formula & space group & system & functional & remark & result & experimental value \\
\hline
P-Ti$_{3}$AlC & - & vanadium-for-Ti substitution, 1/24 substitution & OFR2 & doubtful: it includes the strain energy of another functional's geometry & substitutional energy 0.7 eV & - \\
HfZr$_{2}$SiC$_{4}$ & P3m1 & Lu-for-Zr substitution (site 2 of 2), x_Lu = 12.5% & r2SCAN & - & reflectance (589 nm) 38.07 %; real refractive index (589 nm) 3.955; imaginary part of the refractive index at 589 nm 0.996; real refractive index (193 nm) 1.908; imaginary part of the refractive index at 193 nm 2.033 & - \\
MgPt$_{2}$Al(100) surface & I4/mmm & thickness t = 8.2 Å & vdW-DF-cx & doubtful: it includes the strain energy of another functional's geometry & γ$_{surf}$ 1.8 J m⁻² & - \\
Sc$_{4}$RhInGa$_{2}$ & R-3m & - & PBEsol & - & mean atomic volume 19 Å³ per atom & - \\
CdHg$_{2}$Te$_{3}$ & Pm & Bi-for-Cd substitution (site 1 of 2), 1/4 substitution & SOGGA & doubtful & substitutional energy 1.5 eV & - \\
Y$_{4}$PdS$_{2}$ & Cmcm & - & r2SCAN+SOC & - & DOS near E$_{F}$ (about ±0.4 eV) 0.583 states/eV per atom & - \\
Ru$_{5}$CoAl$_{6}$ & Cmmm & - & PBEsol & - & formation energy from the elements -0.6 eV atom⁻¹ & - \\
LiTaCoAl & F-43m & - & LDA & - & CBM effective mass 0.63 mₑ & - \\
BaAgBiTe$_{3}$ & P2$_{1}$/m & - & GW (G0W0 from PBEsol) & - & calculated largest E$_{g}$ near the Fermi energy 1.263 eV; calculated energy separation between the highest filled and lowest empty states 1.263 eV & - \\
AgInSe2 & R-3m & Sr substituting for In, 1 in 7 & PBEsol & - & DOS near E$_{F}$ (about ±0.4 eV) 0.380 states/eV per atom & - \\
Rb$_{2}$Sb$_{2}$Al$_{2}$O$_{7}$ & P-3m1 & F-for-O substitution (5-fold site), 1/14 substitution & WC & - & calculated largest E$_{g}$ near the Fermi energy 1.853 eV; calculated energy separation between the highest filled and lowest empty states 0.446 eV & - \\
BaLaCuS$_{3}$ & Pnma & As-for-S substitution (site 1 of 3), 1/24 substitution & r2SCAN & - & total spin magnetic moment of the cell 1 μ_B; highest spin moment of any atom 0.176 μ_B & - \\
Mo2Ru3Co3 & Amm2 & neutral Mo-on-Co antisite (site 2 of 2), 32-atom cell & r2SCAN & - & DOS near E$_{F}$ (about ±0.4 eV) 0.884 states/eV per atom & - \\
HfTiV$_{2}$N$_{4}$(11-20) surface & R3m & thickness t = 4.5 Å & MGGAC & - & DOS near E$_{F}$ (about ±0.2 eV) 0.567 states/eV per atom & - \\
Mg$_{2}$Cd$_{3}$STe$_{4}$ & Cm & Au-for-Mg substitution, 1/6 substitution & PET-OMat-S (machine-learned potential) & - & substitutional energy 2.3 eV & - \\
SrCa$_{2}$In$_{2}$Ge & Cmcm & - & HSE06 & - & calculated energy band gap 0.0 eV & - \\
Cu$_{2}$SnTe$_{3}$(100) surface & Imm2 & thickness t = 8.6 Å & r2SCAN & - & DOS near E$_{F}$ (about ±0.2 eV) 0.553 states/eV per atom & - \\
NiAlS2 & I-42d & (110) surface, 3.7 Å film & HSE06 & - & E$_{vac}$ − E$_{CBM}$ 3.3 eV & - \\
c-boron nitride & - & Co-for-B substitution, x_Co = 3.7% & TASK & - & calculated largest E$_{g}$ near the Fermi energy 1.953 eV; calculated energy separation between the highest filled and lowest empty states 0.000 eV & undoped BN (zincblende, F-43m): band gap = 6.4 eV (300 K) \\
triclinic cupric tungstate & - & In-for-W substitution, 1/4 substitution & N12 & not the ground state & total spin magnetic moment of the cell 2.992 μ_B; highest spin moment of any atom 0.772 μ_B & - \\
Cd$_{2}$Hg$_{4}$S$_{3}$Se$_{3}$ & Cm & - & LDA & doubtful: it includes the strain energy of another functional's geometry & formation energy from the elements -0.3 eV atom⁻¹ & - \\
Pt$_{4}$S$_{3}$Se$_{3}$Te$_{2}$ & Cm & 2D sheet, number of layers: 2 & rVV10 & doubtful & work function φ 5.5 eV & - \\
Na$_{2}$MnSnO$_{4}$ & P2/m & - & PBEsol & - & unit-cell parameter a 5.543 Å; b-axis length 3.168 Å; c-axis lattice parameter 5.733 Å & - \\
Cu$_{3}$Al(10-10) surface & P6$_{3}$/mmc & thickness t = 8.9 Å & r2SCAN & - & γ$_{surf}$ 1.5 J m⁻² & - \\